Computed values

rev-vdW-DF2 run on Ga2 In1 Se1 Te2 (space group Cm) finished: calculated smallest direct gap = 0.762 eV
HSE12s run on (11-20) As1 O6 Pt1 Tl1 surface (space group P312), 10.2 Å thin film finished: calculated smallest direct gap = 1.909 eV